Calculated properties

Formula  Symmetry  lab value  Theory  Remark  Formation energy [eV per atom]
SrPbSn2O6  P4/mmm  -  LDA  doubtful: it includes the strain energy of another functional's geometry  -2.2
orthorhombic EuLa₂Ni₃Zn  Cmcm  -  PBE+U  -  -0.3
In6BAs7  R3m  -  PET-MAD-S 1.6+D3(BJ) (machine-learned potential)  -  -0.2
LaCoAl2  Cmmm  -  PET-OMat-S (machine-learned potential)  -  -0.4
orthorhombic Ag₂TiCrO₄  Imma  -  PBE+U  -  -1.7
α-SnO  P4/nmm  formation enthalpy -280.71 kJ/mol (tetragonal, 298 K)  rev-vdW-DF2  -  -1.5
triclinic V₂Cu₅O₆  P1  -  PBE+U  -  -1.4
tetragonal CuFe₂Co₂Ni₇  P4̄m2  -  PBEsol  -  0.0